Calculated properties

compound; space group; system; method; remark; result
RuPdP; F-43m; -; DFT (LDA); -; formation energy -0.53 eV per atom
TiTe2; I4/mmm, no. 139; -; r²SCAN+SOC; -; "density of states within about 0.2 eV of the Fermi level 0.692 states/eV per atom; largest spin moment on one atom 1.338 μB; largest orbital moment on one atom, in size 0.024 μB"
Mg2SeTe; R-3m; -; optB88-vdW; -; "hole mass (harmonic mean over directions) 0.310 m_e; shear modulus (Hill average) 38.48 GPa; Young's modulus (Hill average) 93.59 GPa; elastic constant C11 104.7 GPa; elastic constant C12 29.51 GPa"
FrRuF6; R-3, no. 148; -; r²SCAN+rVV10; -; volume 17.4 Å³ per atom
RbPbTlBr6; P312, no. 149; -; r²SCAN+rVV10; -; volume 38.4 Å³ per atom
K2ThCu2S4; C2/m, no. 12; under 4.5 GPa pressure; HISS; without LO-TO splitting; highest zone-center phonon 338 cm⁻¹
ordered Cd0.8Hg0.2Te; R3m, no. 160; -; r²SCAN+D3(BJ); doubtful: it includes the strain energy of another functional's geometry; formation energy -0.45 eV per atom
ordered AlAs0.5P0.5; C222, no. 21; -; PET-OMat-S (machine-learned potential); without LO-TO splitting; highest zone-center phonon 423 cm⁻¹
Cs3H2F; Immm, no. 71; +1.5% equibiaxial strain in (001), other strain components zero; r²SCAN+D3(BJ); -; calculated band gap 3.16 eV
Ca2CuAl3; R-3m, no. 166; -; DFT (PBEsol); -; "lowest optical phonon at the zone centre (negative if imaginary) 118.0 cm⁻¹; resistivity from phonons at 300 K (in the basal plane) 15.40 μΩ cm; resistivity from phonons at 300 K (along c) 17.11 μΩ cm; electron-phonon coupling constant λ 0.385; electrons' mean free path at 300 K 8.479 nm"
KZnAs; P63/mmc, no. 194; -; DFT (LDA); -; formation energy -0.47 eV per atom
HfTa2Nb3N6; P-6m2, no. 187; -; OFR2; -; volume 10.7 Å³ per atom
In3AlP3As; Amm2; +2.4% biaxial strain in the (010) plane; r²SCAN+D3(BJ)-ATM; doubtful; static dielectric constant 12.5
ordered Hf1.5Ti0.5Pd; P4mm, no. 99; -; DFT (PBEsol); -; "elastic constant C33 178.0 GPa; elastic constant C44 82.22 GPa; Poisson's ratio (Hill average) 0.316; longitudinal speed of sound in a polycrystal 4.364 km/s; transverse speed of sound in a polycrystal 2.262 km/s; elastic Debye temperature 287.6 K"
ScNb2Mg; P4/mmm, no. 123; -; HISS; -; calculated band gap 0.00 eV
ZrAgSi; P-6m2, no. 187; -; PET-OMAD-S (machine-learned potential); -; formation energy -0.44 eV per atom